DFT results

PBEsol on HSE06 geometries predicts that a vacancy–vacancy defect pair (V_{O}–V_{O}) in hexagonal La₂O₃ (#164) (charge +1, spin 1/2, on the O site with 6 La at a mean 2.73 Å and the O site with 4 La at a mean 2.39 Å, about Cs symmetry, nucleus: La with 6 O at 2.33 to 2.76 Å, 3.75 Å from the atom with the most spin) (remark: hardly checked against measurements for such a metal; the orbital term is left out, and may be large; the isotropic part lacks core polarization) has a ¹³⁹La isotropic hyperfine coupling constant of -49.8 MHz and a b(¹³⁹La) (A∥ = a_iso + 2b) of -4.48 MHz.